Crystal & Space group & Method & Result \\
\hline
orthorhombic AgSe3I & Pmna & r2SCAN+rVV10 shifted to the HSE06 gap & refractive index along the a axis at 589 nm 3.11; RI at 589 nm (along b) 2.67; index of refraction for c-polarized light (589 nm) 3.38 \\
triclinic C12H12Br4CuN2 & P-1 & r2SCAN+rVV10 & saturation magnetization 0.031 T \\
monoclinic Na2CuMnS4 (sodium copper manganese sulfide) & C2 & r2SCAN & magnetic moment on the copper atom -0.22 μB; magnetic moment on the manganese atom 2.42 μB \\
MgGa2SnN4 & I-42m & r2SCAN & mean Bader effective charge QB of Mg 1.69 e; mean Bader effective charge QB of Ga 1.63 e; mean Bader effective charge QB of Sn 1.97 e; mean Bader effective charge QB of N -1.73 e \\
orthorhombic Rb2ZrSeS2 & Cmcm & r2SCAN+rVV10 & effective hole mass along the crystallographic c axis 0.59 m_0; effective hole mass parallel to b 0.69 m_0; effective hole mass parallel to a 12 m_0 \\
hexagonal Y3SnN2 (yttrium tin nitride) & P63/mmc & r2SCAN & volume 18.7 Å³/atom \\
Y2Ni2Ir & C2/c & r2SCAN & DOS at the Fermi level (SOC included) 0.61 per eV per atom; SOC-corrected cohesive energy 5.29 eV atom⁻¹ \\
orthorhombic LaNi4Ir intermetallic & Cmmm & r2SCAN & Fermi-level density of states 0.80 per eV per atom \\
tetragonal Ag8P (silver phosphide) & I4/mmm & r2SCAN & bare conduction-electron plasma energy Ep 4.88 eV; lowest bare plasma energy over all polarisations 4.76 eV; −ε1/ε2 at 633 nm 1.0; solar absorptance at zero transmittance 29 %; fraction of daylight transmitted by a 10-nm-thick film 33 %; width of the hyperbolic frequency range 0.00 eV \\
tetragonal Ba2Pd4Ga3Si (barium palladium gallium silicide) & P-4m2 & r2SCAN & ρλ along the worst axis 44.2 ×10⁻¹⁶ Ω m² \\
monoclinic CuCoSe4 (copper cobalt selenide) & P21/c & r2SCAN & Cu 3d contribution to N(EF) in states per eV per Cu atom 0.30; Co 3d contribution to N(EF) in states per eV per Co atom 0.55; Se 4p contribution to N(EF) in states per eV per Se atom 0.27 \\
tetragonal CoAuSn4 intermetallic & P4/mmm & r2SCAN & volume 22.2 Å³/atom \\